Calculated properties

Crystal  Symmetry  Case  Theory  d(Si–C) of the most stretched bond at tensile strain ε = 12.5% [Å]  d(Si–C) of the most stretched bond at tensile strain ε = 15% [Å]  d(Si–C) of the most stretched bond at tensile strain ε = 16.5% [Å]  d(Si–C) of the most stretched bond at tensile strain ε = 17.5% [Å]  d(Si–C) of the most stretched bond at tensile strain ε = 18.8% [Å]  d(Si–C) of the most stretched bond at tensile strain ε = 20% [Å]
SiC  P63mc  4H polytype, in tension along [2-1-13], other stresses relaxed  r²SCAN  2.100  2.168  2.214  2.250  2.302  2.369